DFT results

Q: What does HSE06+SOC give for the junction between In0.6875Ga0.3125As0.75P0.25 and In0.375Al0.625As (substrate: InP(001))?
A: The electron barrier from the first layer into the second is 0.683 eV, the hole barrier from the first layer into the second is 0.205 eV, the calculated first layer's gap is 0.723 eV and the calculated second layer's gap is 1.61 eV.

Q: What does HSE06+SOC give for the junction between Si0.1875Ge0.8125 and Si0.53125Ge0.46875 (substrate: Si0.5Ge0.5(001))?
A: The electron barrier from the first layer into the second is -0.206 eV, the hole barrier from the first layer into the second is 0.349 eV, the calculated first layer's gap is 0.812 eV and the calculated second layer's gap is 0.955 eV.

Q: What does HSE06+SOC give for the junction between In0.8125Ga0.1875As and AlAs0.25Sb0.75 (substrate: InP(001))?
A: The electron barrier from the first layer into the second is 0.993 eV, the hole barrier from the first layer into the second is -0.151 eV, the calculated first layer's gap is 0.421 eV and the calculated second layer's gap is 1.26 eV.

Q: What does HSE06+SOC give for the junction between In0.5Ga0.5As0.0625Sb0.9375 and In0.0625Al0.9375As0.25Sb0.75 (substrate: In0.125Al0.875Sb(001))?
A: The electron barrier from the first layer into the second is 0.538 eV, the hole barrier from the first layer into the second is 0.468 eV, the calculated first layer's gap is 0.239 eV and the calculated second layer's gap is 1.25 eV.

Q: What does HSE06+SOC give for In0.5Ga0.5As/Al0.5Ga0.5As0.25Sb0.75 on In0.375Al0.625As(001)?
A: The electron barrier from the first layer into the second is 0.825 eV, the hole barrier from the first layer into the second is -0.453 eV, the calculated first layer's gap is 0.703 eV and the calculated second layer's gap is 1.08 eV.

Q: What does a dielectric-dependent hybrid+SOC give for the junction between PbTiO3 and NaTa0.5Sb0.5O3 (substrate: GdScO3(001)) (remark: this method failed a lab check: barrier for electrons)?
A: The electron barrier from the first layer into the second is 0.888 eV.

Q: What does a dielectric-dependent hybrid+SOC give for BaSnO3/PbZr0.25Sn0.75O3 on BaSnO3(001) (remark: this method failed a lab check: barrier for electrons)?
A: The electron barrier from the first layer into the second is 1.39 eV.

Task: estimate the HSE06+SOC result for the junction between In0.3125Al0.6875As and GaP0.3125Sb0.6875 (substrate: InP(110)).
Answer: electron barrier from the first layer into the second 0.00414 eV, hole barrier from the first layer into the second -0.804 eV and calculated first layer's gap 1.63 eV